Calculated properties

r2SCAN predicts that tetragonal ScRbF2BrCl (space group #139) has a hole mass (harmonic mean over directions) of 1.588 m_e, a highest zone-centre vibration of the computed cell of 565.3 cm⁻¹ and an energy of mixing from RbScF2Cl2 and RbScF2Br2 in the P4/mmm structure of 5.211 meV/atom.